Simulation summary

With scalar-relativistic r2SCAN, we obtain for an isolated pair of neutral Ti and In atoms (lowest electronic state found, head-on collision, by centre-of-mass energy) (remark: not checked against measurements) a distance of closest approach at 300 eV of 0.836 angstrom, a distance of closest approach at 1000 eV of 0.605 angstrom and a distance of closest approach at 3000 eV of 0.4178 angstrom. With PBEsol on HSE06 geometries, we obtain for the (F_O + N_i) complex in monoclinic hafnium oxide [P21/c, no. 14] (charge +1, spin 1/2, on the O site with 3 Hf at a mean 2.08 Å, about C1 symmetry, nucleus: O with 1 N at 1.39 Å and 3 Hf at 2.16 to 2.31 Å, 1.39 Å from the atom with the most spin) (remark: this charge is never the stable one) an isotropic hyperfine interaction with the oxygen-17 nucleus of -9.04 MHz, an anisotropic ¹⁷O hyperfine coupling constant b (A∥ = a + 2b) of -33.7 MHz, an e²qQ/h for ¹⁷O of -8.96 MHz and a Voronoi spin population of the atom of 0.186 electrons. Calculations on interstitial As at the Σ5 (001) twist grain boundary in diamond-cubic Si (charge 0, one solute atom per 1.48 nm²) with DD-PBE0 (remark: not checked against measurements) yield a ΔE_seg for the lowest-energy segregation site, bulk Si interstitial reference (negative = attractive) of -1.96 eV. With r2SCAN with a full core hole, we obtain for an O atom (neighbours Ga at 1.89 Å (which has 5 O), Zn at 1.91 Å (4 O), In at 2.02 Å (5 O)) in amorphous InGaZnO4 (defect-free, quenched sample 7, 1 eV broadening, energy scale calibrated to ZnO's measured peak) (remark: not checked against measurements; a learned potential made the glass) a σ_peak (O K-edge absorption, 1st of 3 peaks) of 0.75 Mb, a σ_abs at O K-edge peak 2 of 3 of 0.95 Mb and a photoabsorption cross-section σ at the 3rd of 3 O K-edge peaks of 0.83 Mb. Calculations on the reaction O-InMe2* + O3 → O-InMe(OOOMe)* (oxidant's insertion; following O-H* + InMe3 → O-InMe2* + CH4; the grafted In is bonded to one O and one OH of the surface) on α-cristobalite SiO2(101) terminated by 4.9 non-geminal single silanol groups per nm² (1.63 nm² cell) with ωB97M-V//r2SCAN+rVV10 (remark: not checked against measurements; the surface has already gained unpaired spins) yield a pre-reaction adsorption energy, negative when bound of -0.33 eV. Calculations on a surface W atom (bonded to H and 10 W, and to C of the adsorbate; level with the adsorbate-free surface's top heavy atom; one of 3 alike) beside reacted GaMe3 (split into CH3Ga (on W) and 2 × CH3 (on W)) on clean (110) surface of tungsten (coverage 0.88 per nm²) with PBEsol ΔSCF on r2SCAN+rVV10 geometries (remark: its lab check passed, but had no case like this; other products may be lower) yield a binding energy of the W 4f7/2 photoemission line (zero at the Fermi level, calibrated using one measured line) of 31.26 eV and an EB(W 4f7/2) − EB(substrate W 4f7/2) of -0.13 eV. Calculations on an O atom (bonded to 2 In and 1 Ga at 1.84 to 2.20 Å) (the higher in coupling of 2 such) in a-InGaO (In:Ga = 1:1) (defect-free, quenched sample 2) with r2SCAN meta-GGA (remark: such values missed their lab check; a learned potential made the glass) yield a C_Q(¹⁷O) of 6.47 MHz and an EFG asymmetry parameter η of 0.35. With a mean-field microkinetic model on r2SCAN+rVV10//rev-vdW-DF2 (worse than guessing on published processes), we obtain for thermal ALD of Ru on Ru(0001) from Ru(dmpd)2, then HCOOH (doses: 10 Pa for 2 s then 100 Pa for 10 s, with 5 s purges, dmpd: 2,4-dimethylpentadienyl) (remark: this model missed its lab check; the model has no sink for the precursor's carbon, so any that stays limits growth) a T_min of the ALD window (scan range 50–400 °C) of 375 °C.